Computed values

With ωB97M-V//ωB97X-D3(BJ), we obtain for gaseous TeH(OtBu) (name: (tert-butoxo)hydridotellurium) a contribution of tellurium 5p atomic orbitals to the molecular orbital that loses an electron on vertical ionization of 89 %, a contribution of oxygen 2p atomic orbitals to the molecular orbital that loses an electron on vertical ionization of 6 % and an RMS radius of the vertically ionized orbital of 1.7 Å.